## Co1 Pd4 Zn1 [P4/mmm]
vdW-DF2 results
net magnetization: 0.43 μB/atom

## Ag2 Co2 Cu3 [R3m], at 3 GPa
DFT (r2SCAN) results
net magnetization: 0.53 μB/atom

## copper(I) chromite (CuCrO2) [P63/mmc], 90° spiral magnetic order
DFT-PBEsol results
net magnetization: 0.00 μB/atom

## Cr1 Pt12 Zn3 [P4/mmm], -1.5% (001) biaxial strain, out-of-plane dimension fixed
hybrid DFT (HSE06) results
net magnetization: 0.16 μB/atom

## FeIr3 [P63/mmc]
LDA (VWN) results
remark: not the ground state
net magnetization: 0.56 μB/atom

## Ba3V2O7 [I4/mmm], spins ferromagnetic
DFT-PBEsol results
net magnetization: 0.04 μB/atom

## VS3 [Cmcm], on the lattice of NbS3
vdW-DF-C09 results
net magnetization: 0.23 μB/atom

## Co1 O6 Pd1 Sr1 [P312], at the lattice parameters of SrRhPdO6
DFT (r2SCAN) results
net magnetization: 0.33 μB/atom